| Formula | Space group | Functional | Result |
|---|---|---|---|
| monoclinic LaTlCs₂F₆ | P2₁/c, monoclinic | DFT (r2SCAN) | occupation n_5p per Cs atom 5.9; centroid of the occupied Cs 5p PDOS (E_VBM = 0) -6.25 eV; occupation n_6s per Tl atom 1.9; centroid of the occupied Tl 6s PDOS (E_VBM = 0) -1.96 eV; occupation n_6p per Tl atom 0.4; centroid of the occupied Tl 6p PDOS (E_VBM = 0) -2.99 eV |
| orthorhombic Cu₂CsBr₃ | Cmcm, orthorhombic | r2SCAN+rVV10 | occupation n_5p per Cs atom 6.0; centroid of the occupied Cs 5p PDOS (E_VBM = 0) -8.51 eV; occupation n_3d per Cu atom 9.9; centroid of the occupied Cu 3d PDOS (E_VBM = 0) -1.23 eV; occupation n_4p per Br atom 5.6; centroid of the occupied Br 4p PDOS (E_VBM = 0) -3.73 eV |
| MnTa3(PO4)6 | P1 | r2SCAN+U | occupation n_2p per O atom 5.0; centroid of the occupied O 2p PDOS (E_VBM = 0) -4.07 eV |
| Y3Mg9Ag2 | Immm | DFT (r2SCAN) | occupation n_4d per Y atom 2.6; occupied Y 4d band center relative to the Fermi level -1.17 eV; occupation n_4d per Ag atom 9.8; occupied Ag 4d band center relative to the Fermi level -5.22 eV |
| monoclinic Pt₂Ba₃Sb₄ | C2/m, monoclinic | r2SCAN+rVV10 | occupation n_5p per Ba atom 6.0; occupied Ba 5p band center relative to the Fermi level -13.88 eV; occupation n_5d per Pt atom 9.2; occupied Pt 5d band center relative to the Fermi level -3.34 eV; occupation n_5s per Sb atom 1.8; occupied Sb 5s band center relative to the Fermi level -9.56 eV |
| monoclinic AmK₃O₄ | P2/c, monoclinic | DFT (r2SCAN) | occupation n_2p per O atom 4.8; centroid of the occupied O 2p PDOS (E_VBM = 0) -2.18 eV |
| tetragonal Cu₄SiP₈ | I4₁/a, tetragonal | DFT (r2SCAN) | occupation n_3d per Cu atom 9.7; centroid of the occupied Cu 3d PDOS (E_VBM = 0) -2.67 eV; occupation n_3p per Si atom 2.5; centroid of the occupied Si 3p PDOS (E_VBM = 0) -5.59 eV; occupation n_3p per P atom 3.6; centroid of the occupied P 3p PDOS (E_VBM = 0) -4.45 eV |
| Rb2MnBr4 | I4/mmm | r2SCAN+U+rVV10 | occupation n_4p per Rb atom 6.0; centroid of the occupied Rb 4p PDOS (E_VBM = 0) -9.53 eV; occupation n_3d per Mn atom 5.2; centroid of the occupied Mn 3d PDOS (E_VBM = 0) -3.00 eV; occupation n_4p per Br atom 5.7; centroid of the occupied Br 4p PDOS (E_VBM = 0) -1.48 eV |